Calculations on the gas-phase protolysis Sc(Me-amd)3 + H2O2 → Sc(Me-amd)2(OOH) + HMe-amd (HMe-amd: N,N'-dimethylacetamidine, Me-amd: N,N'-dimethylacetamidinate) with r2SCAN-D4//ωB97X-D3(BJ) (remark: the same calculation in ωB97M-V missed its lab check on transition metals' reaction enthalpies) yield a reaction enthalpy at 298 K of -22.1 kJ/mol.

Calculations on the gas-phase formation of TaH3I2 and HI from TaH2I3 and H2 by protonolysis with PBE0-D3(BJ)//ωB97X-D3(BJ) (remark: the same calculation in ωB97M-V missed its lab check on transition metals' reaction enthalpies) yield a reaction enthalpy at 298 K of 145.6 kJ/mol.